Relaxed structures from a DFT study of these cases:
- cleavage on the (0001) plane of GeTe (R3m); polar rhombohedral structure
- the (0001) surface of GeTe (R3m); polar rhombohedral structure, cut between atomic planes 2.24 Å apart, with Ge outermost on one side and Te on the other

They can include metastable forms, forms that only their symmetry keeps from distorting, and reference structures, such as a clean host or a free molecule. Many lattices were held, and may come from another functional. Learned potentials proposed many of the starting structures, and made any amorphous part.

A slab (5 Ge and 5 Te atoms), relaxed in r2SCAN with the first 2 atoms held:
10
Lattice="4.1897 0 0 2.0949 3.6284 0 0 0 28.7" pbc="T T F"
Te 2.094 1.208 13.617
Ge 2.094 3.627 15.061
Te 4.183 2.421 6.166
Ge 2.087 1.212 7.562
Te 6.283 3.628 9.893
Ge 4.189 2.418 11.299
Te 4.188 2.418 17.397
Ge 2.093 1.209 18.812
Te 2.096 3.626 21.132
Ge 4.192 2.416 22.57

A slab (10 Ge and 10 Te atoms), relaxed in r2SCAN with the first 4 atoms held:
20
Lattice="4.1897 0 0 0 7.2568 0 0 0 28.7" pbc="T T F"
Te 2.095 1.209 13.617
Te 0 4.838 13.617
Ge 0 0 15.061
Ge 2.095 3.628 15.061
Te 0.007 2.415 6.123
Te 2.102 6.044 6.123
Ge 2.102 1.206 7.522
Ge 0.008 4.835 7.522
Te 2.097 3.619 9.873
Te 0.002 7.248 9.873
Ge 0.003 2.403 11.286
Ge 2.097 6.032 11.286
Te 0.001 2.428 17.419
Te 2.095 6.056 17.419
Ge 2.096 1.221 18.833
Ge 0.001 4.849 18.833
Te 2.093 3.623 21.173
Te 4.188 7.251 21.173
Ge 4.188 2.415 22.609
Ge 2.093 6.043 22.609
